Calculated properties

ωB97M-V with measured sublimation enthalpies predicts that the reaction MoO2F2(g) + 8/3 BH3(g) → Mo(s) + 2/3 BF3(g) + 2 BH2OH(g) + H2(g) (remark: this method missed its lab check) has a reaction enthalpy at 298 K of -6.78 eV. ωB97M-V with measured sublimation enthalpies predicts that the reaction Rh(acac)3(g) + 9 HCHO(g) → Rh(s) + 9/2 C2H4(g) + 15 CO(g) + 21/2 H2(g) (acac: acetylacetonate) (remark: this method missed its lab check) has a reaction enthalpy at 298 K of 7.06 eV. ωB97M(2) with measured sublimation enthalpies gives the reaction Ru(acac)2(CO)2(g) + 18 N2O(g) → Ru(s) + 12 CO2(g) + 7 H2(g) + 18 N2(g) (acac: acetylacetonate) (remark: the same calculation in ωB97M-V missed its lab check) a reaction enthalpy at 298 K of -52.49 eV.